We ran SevenNet-l3i5 (machine-learned potential) on orthorhombic CrBrI2 in Cmcm (remark: not the ground state; doubtful: it includes the strain energy of another functional's geometry) and found that its energy difference ΔE with respect to the Ama2 phase is -18.69 meV/atom.